First-principles data

Crystal & System & Functional & Remark & log₁₀ of the forward rate constant kf (s⁻¹) at 200 °C & log₁₀ of the forward rate constant kf (s⁻¹) at 300 °C & log₁₀ of the forward rate constant kf (s⁻¹) at 400 °C & 300 °C reverse rate constant per site at unit coverages, log10(k/s⁻¹) \\
\hline
elementary reaction chain-C6* → CCCCC* + C* over Mo(110) & chain-C6: a chain of bare carbon atoms & harmonic transition-state theory on rev-vdW-DF2 & this method missed its lab check on barriers & -2.0 & 0.8 & 2.7 & 0.0 \\